Computed values

crystal; system; functional; minimum Al–O bond length [angstrom]; largest bond length d(Al–O) [angstrom]; Al–N bond length to the adsorbate [angstrom]
hydroxylated α-Al2O3(1-102), with 4.1 terminal OH and 4.1 bridging OH per nm²; "surface Al atom (bonded to 5 O, and to N of the adsorbate; 1.6 Å below the adsorbate-free surface's top heavy atom) beside intact adsorbed aniline, coverage 0.82 per nm²"; r2SCAN+rVV10; 1.78; 2.00; 2.03